DFT results

hydrogen-terminated 4H-SiC(000-1) with one C-H bond per top-layer C atom, etch step (*Si)2CH2 + H(g) → (*Si)CH3 + *Si• (H• breaking the C-Si back bond, from the C side; once the site has reacted with 1 H2), 0.98 nm² surface cell / RPBE//r2SCAN+rVV10 (remark: not checked against measurements; on the hexagonally stacked one of this polytype's two terraces) / adsorption energy before reaction (negative if bound): 0.07 eV / reaction energy (from the separated reactants to the product): -1.68 eV
diamond(111), with one H on each top C atom, after replacing 1.1 H per nm² by F, reaction H(surface) + 1/2 F2(g) → F(surface) + 1/2 H2(g), 0.88 nm² surface cell / rev-vdW-DF2//r2SCAN+rVV10 (remark: r2SCAN+rVV10 missed its lab check on metals) / mean reaction energy (from zero up to this coverage): -2.09 eV
elementary step AlH(CH<sub>3</sub>)Cl* → AlH(CH<sub>3</sub>)* + Cl* on the Al/Cu-terminated η2-CuAl(001) surface, with cell axes ordered b < c < a / RPBE//rev-vdW-DF2 (remark: this method puts whole depositions too far uphill) / reaction energy (each species adsorbed separately): -0.06 eV
reaction Ti(NH3)CpCl3* → TiCpCl3* + NH3* on N/Ti-terminated TiN(100) / harmonic transition-state theory on r2SCAN+rVV10//rev-vdW-DF2 (remark: the same calculation in rev-vdW-DF2 missed its lab check on barriers; an adsorbed state has a lower form, perhaps behind a barrier) / log10 of the backward rate constant in s⁻¹ (300 °C, per site at unit coverages): 10.0
a-In-Ga-O (cation ratio In:Ga = 1:5), Ga atom (with a share of the trapped electrons; neighbours O at 1.91, 1.91 and 1.94 Å; nearest metal Ga at 2.49 Å; 2.48 Å from the defect) at an O vacancy holding one H (charge -1; as H on metal; the missing O was bonded to 3 Ga; nearest metals Ga at 1.6 Å, Ga at 1.8 Å, Ga at 2.5 Å, Ga at 3.4 Å and Ga at 3.6 Å) / r2SCAN (remark: such values missed their lab check; a learned potential made the glass; metals trap two of the electrons, and in HSE06 such forms are almost never as stable as charge +1) / quadrupole coupling C_Q of ⁷¹Ga: -22.0 MHz / field-gradient asymmetry η: 0.75
rhombohedral lanthanum aluminate in R-3c, no. 167, complex formed by Mg on the Al site and H in an interstitial position (Mg<sub>Al</sub>–H<sub>i</sub>), lowest-energy structure taken separately for each charge / HSE06 (remark: rough, as the host's stress is far from linear; not checked against measurements) / pressure coefficient of the transition level's height above the valence band (0/-2): 16 meV/GPa / pressure coefficient of the transition level's depth below the conduction band (0/-2): -26 meV/GPa
Mg6 cluster on Ta(110), non-reacted adsorption configuration / r2SCAN+rVV10 (remark: this method missed its lab check; a larger cell may hold a lower, longer shape) / energy of the heaped or upright form less the flat-lying form: 1.03 eV
a-Ga-Zn-O (cation ratio Ga:Zn = 5:1), O atom (bonded to 3 Ga; 2.88 Å from the defect) at an O vacancy holding two H (charge +2; as one H on metal and a hydroxyl; the missing O was bonded to 2 Ga and 1 Zn; nearest metals Ga at 1.8 Å, Ga at 2.1 Å, Zn at 2.5 Å, Ga at 2.9 Å and Ga at 3.1 Å) / HSE06 on r2SCAN geometries (remark: such values missed their lab check; a learned potential made the glass) / quadrupole coupling C_Q of ¹⁷O: 6.00 MHz
amorphous Ga-Zn oxide (Ga:Zn = 2:1), O atom (of those within 4 Å) whose 1s level changes most at an O vacancy (charge 0) / r2SCAN with a full core hole (remark: such values missed their lab check; a learned potential made the glass; some sites include a lasting rearrangement of the glass) / onset of the O K-edge absorption (where the cross-section reaches 0.25 Mb, with 1 eV broadening, calibrated to ZnO's measured peak, mean over the 3 sites where it's bonded to 1 Ga and 3 Zn): 532.15 eV / centroid of the O K-edge absorption (over 528 to 548 eV, with 1 eV broadening, calibrated to ZnO's measured peak, mean over 32 sites): 538.75 eV / centroid of the O K-edge absorption (over 528 to 548 eV, with 1 eV broadening, calibrated to ZnO's measured peak, lowest of 32 sites): 538.28 eV / centroid of the O K-edge absorption (over 528 to 548 eV, with 1 eV broadening, calibrated to ZnO's measured peak, highest of 32 sites): 539.26 eV / scatter (1σ) of the centroid of the O K-edge absorption (over 32 sites): 0.22 eV / centroid of the O K-edge absorption (over 528 to 548 eV, with 1 eV broadening, calibrated to ZnO's measured peak, mean over the 11 sites where it's bonded to 2 Ga and 1 Zn): 538.79 eV
hafnium oxide in Pca2<sub>1</sub>, no. 29, complex formed by C on the O site and Zr on the Hf site (CO–ZrHf), charge -1, spin 1/2, on the O site with 4 Hf at a mean 2.18 Å, about C1 symmetry, nucleus: Hf with 6 O at 2.08 to 2.31 Å and 1 C at 2.22 Å, 2.22 Å from the atom with the most spin / PBEsol on HSE06 geometries (remark: this charge is never the stable one; the electron may be partly the host's own) / net spin on the atom (in its Voronoi cell): 0.035 electrons
low quartz (silica), complex formed by Mg on the Si site and P on the Si site (MgSi–PSi), spin magnetic moments of 0 and 1 μB in charge states +1 and 0, respectively, metastable in charge state 0 / HISS (remark: it has rearranged away from the named sites; a lower electronic state was found; such values missed their lab check) / relaxation energy (charge +1, from the geometry of charge 0): 3.42 eV / relaxation energy (charge 0, from the geometry of charge +1): 6.07 eV
non-crystalline Ga<sub>2</sub>O<sub>3</sub>, Ga atom (with a share of the trapped electrons; neighbours O at 1.91, 2.03, 2.05 and 2.19 Å; nearest metal Ga at 2.51 Å; 1.6 Å from the defect) at an O vacancy (charge 0; the missing O was bonded to 3 Ga; nearest metals Ga at 1.6 Å, Ga at 1.6 Å, Ga at 2.7 Å, Ga at 3.1 Å and Ga at 3.6 Å) / LAK on r2SCAN geometries (remark: such values missed their lab check; a learned potential made the glass) / quadrupole coupling C_Q of ⁷¹Ga: -30.5 MHz / field-gradient asymmetry η: 0.32